Computed values

We ran DFT-PBEsol on CsRb₅Au₂Ge₈ [Pmm2] (-1.6% biaxial strain in the (001) plane) and found that its unit cell dimension a is 6.837 Å, its cell parameter along the b axis is 12.11 Å, its lattice parameter c is 6.127 Å, its D_calc is 5.024 g/cm3, its average nearest-neighbour interatomic distance is 2.874 Å and its min. Cs–1NN distance is 3.508 Å.
When TiSn3S4Se4 [C2/m] (+2.4% uniaxial strain along [001]) is calculated with DFT-r2SCAN, the strain-induced change in total energy is 3.236 meV per atom and the uniaxial stress (tension positive) is 1.778 GPa.